With r2SCAN shifted to the HSE06 gap, we obtain for monoclinic NaCuO2 (C2/m) a refractive index at 589 nm in a direction 11° from the a axis of 1.66, a n (λ = 589 nm, E at 43° to c) of 2.32 and a nb(589 nm) of 2.69.
Calculations on Na2CdGe2Se6 (Cc) with r2SCAN+rVV10 shifted to the HSE06 gap yield a n (λ = 589 nm, E at 26° to c) of 2.54, a refractive index at 589 nm in a direction 35° from the a axis of 2.58 and a nb(589 nm) of 2.59.
Calculations on orthorhombic LaCuSnS3 (Pnma) with r2SCAN shifted to the HSE06 gap yield a RI at 589 nm (along a) of 3.50, a nb(589 nm) of 3.93 and a refractive index nc at 589 nm of 3.27.
Calculations on monoclinic Li4FePdO6 (C2) with r2SCAN+U shifted to the HSE06 gap yield a n (λ = 589 nm, E at 39° to c) of 2.17, a nb(589 nm) of 2.69 and a refractive index at 589 nm in a direction 20° from the a axis of 2.90.
With r2SCAN+U shifted to the HSE06 gap, we obtain for monoclinic NaMoSiO5 (C2/c) a refractive index nc at 589 nm of 1.48, a refractive index along a* (λ = 589 nm) of 2.01 and a nb(589 nm) of 2.03.
With r2SCAN shifted to the HSE06 gap, we obtain for orthorhombic K2HgCl2F2 (Pbam) a RI at 589 nm (along a) of 1.73, a nb(589 nm) of 1.64 and a refractive index nc at 589 nm of 1.74.
With r2SCAN+rVV10 shifted to the HSE06 gap, we obtain for monoclinic TbAg(C2O4)(SO4)·H2O (C2/m) a nb(589 nm) of 1.66, a n (λ = 589 nm, E at 19° to c) of 1.66 and a refractive index at 589 nm in a direction 45° from the a axis of 1.80.
Calculations on monoclinic AgTeO4 (P21/c) with r2SCAN shifted to the HSE06 gap yield a nb(589 nm) of 4.42, a refractive index at 589 nm in a direction 22° from the a axis of 3.21 and a n (λ = 589 nm, E at 38° to c) of 5.17.
With r2SCAN+rVV10 shifted to the HSE06 gap, we obtain for orthorhombic Sr5Ge2Te2 (Cmce) a RI at 589 nm (along a) of 3.80, a nb(589 nm) of 3.72 and a refractive index nc at 589 nm of 4.11.
With r2SCAN+rVV10 shifted to the HSE06 gap, we obtain for Tl2PbIn2Br6 (C2/m) a n (λ = 589 nm, E at 24° to c) of 2.40, a nb(589 nm) of 2.40 and a refractive index at 589 nm in a direction 39° from the a axis of 2.49.
With r2SCAN+rVV10 shifted to the HSE06 gap, we obtain for tetragonal AgAuGa2Se4 (I-4) an ordinary refractive index at 589 nm of 3.23 and a refractive index nc at 589 nm of 3.05.
With r2SCAN shifted to the HSE06 gap, we obtain for tetragonal ThNCl (P4/nmm) an ordinary refractive index at 589 nm of 2.38 and a refractive index nc at 589 nm of 2.31.
Calculations on monoclinic AgZrO(PO4) (C2/c) with r2SCAN shifted to the HSE06 gap yield a refractive index along a* (λ = 589 nm) of 1.81, a nb(589 nm) of 1.87 and a refractive index nc at 589 nm of 1.95.
Calculations on rhombohedral Bi2ZnFeO6 (R3) with r2SCAN+U shifted to the HSE06 gap yield an ordinary refractive index at 589 nm of 2.74 and a refractive index nc at 589 nm of 2.33.
With r2SCAN shifted to the HSE06 gap, we obtain for Tl2Se2O5 (P1) a refractive index at 589 nm in a direction 21° from the a axis of 1.95, a n (λ = 589 nm, E at 51° to c) of 1.98 and an index of refraction at 34° to the b-axis for a wavelength of 589 nm of 2.07.
Calculations on orthorhombic FrCdAuS2 (Cmme) with r2SCAN+rVV10 shifted to the HSE06 gap yield a RI at 589 nm (along a) of 2.41, a nb(589 nm) of 2.35 and a refractive index nc at 589 nm of 2.44.
Calculations on tetragonal Na4TiS4 (P-421c) with r2SCAN shifted to the HSE06 gap yield an ordinary refractive index at 589 nm of 2.19 and a refractive index nc at 589 nm of 2.13.
With r2SCAN shifted to the HSE06 gap, we obtain for K2CuP4O12 (Cc) a n (λ = 589 nm, E at 47° to c) of 1.53, a refractive index at 589 nm in a direction 36° from the a axis of 1.55 and a nb(589 nm) of 1.57.
Calculations on monoclinic NaZnO (C2/m) with r2SCAN shifted to the HSE06 gap yield a nb(589 nm) of 1.81, a refractive index along a* (λ = 589 nm) of 2.00 and a refractive index nc at 589 nm of 2.27.
With r2SCAN+rVV10 shifted to the HSE06 gap, we obtain for MgSe (P63/m) an ordinary refractive index at 589 nm of 1.99 and a refractive index nc at 589 nm of 2.01. Experiment gives MgSe (phase not stated) a refractive index of 2.42 (at 589 nm). Experiment gives MgSe (rock salt, Fm-3m) a refractive index of 2.44 (at 589 nm).
With r2SCAN shifted to the HSE06 gap, we obtain for orthorhombic Cu2SiSeS2 (Imm2) a RI at 589 nm (along a) of 2.99, a nb(589 nm) of 2.97 and a refractive index nc at 589 nm of 3.24.
With r2SCAN+rVV10 shifted to the HSE06 gap, we obtain for C3H6N4O3 (C2/c) a refractive index at 589 nm in a direction 41° from the a axis of 1.48, a nb(589 nm) of 1.81 and a n (λ = 589 nm, E at 43° to c) of 1.83.
With r2SCAN shifted to the HSE06 gap, we obtain for orthorhombic SrCrO4 (Cmcm) a RI at 589 nm (along a) of 2.00, a nb(589 nm) of 2.09 and a refractive index nc at 589 nm of 2.00. As measured, SrCrO4 (P21/c) has a refractive index of 2.01.
With r2SCAN shifted to the HSE06 gap, we obtain for orthorhombic K2CdO2 (Pbcn) a RI at 589 nm (along a) of 1.83, a nb(589 nm) of 1.87 and a refractive index nc at 589 nm of 1.96.
Calculations on monoclinic TlCaF5 (C2/c) with r2SCAN shifted to the HSE06 gap yield a refractive index nc at 589 nm of 1.50, a nb(589 nm) of 1.50 and a refractive index along a* (λ = 589 nm) of 1.54.
With r2SCAN+U shifted to the HSE06 gap, we obtain for rhombohedral In3CrF6 (R-3) an ordinary refractive index at 589 nm of 2.88 and a refractive index nc at 589 nm of 2.47.
With r2SCAN+rVV10 shifted to the HSE06 gap, we obtain for monoclinic MgCl2·2H2O (C2/m) a n (λ = 589 nm, E at 38° to c) of 1.58, a nb(589 nm) of 1.61 and a refractive index at 589 nm in a direction 47° from the a axis of 1.66.
Calculations on rhombohedral Rb3TaPoSe3 (R3m) with r2SCAN shifted to the HSE06 gap+SOC yield an ordinary refractive index at 589 nm of 2.38 and a refractive index nc at 589 nm of 2.53.
Calculations on orthorhombic K2TlBr3 (Immm) with r2SCAN+rVV10 shifted to the HSE06 gap yield a RI at 589 nm (along a) of 1.85, a nb(589 nm) of 1.91 and a refractive index nc at 589 nm of 1.86.
With r2SCAN shifted to the HSE06 gap, we obtain for monoclinic Li2Bi(CO3)(PO4) (P21) a refractive index at 589 nm nearly normal to the bc plane of 1.76, a nb(589 nm) of 1.77 and a n (λ = 589 nm, E at 9° to c) of 1.86.
With r2SCAN shifted to the HSE06 gap+SOC, we obtain for Pb(SH)2 (Pm) a refractive index at 589 nm normal to the ab plane of 2.60, a RI at 589 nm (along a) of 3.24 and a nb(589 nm) of 3.31.
Calculations on tetragonal Cs2AuBr (P4/mmm) with r2SCAN+rVV10 shifted to the HSE06 gap yield an ordinary refractive index at 589 nm of 2.27 and a refractive index nc at 589 nm of 2.17.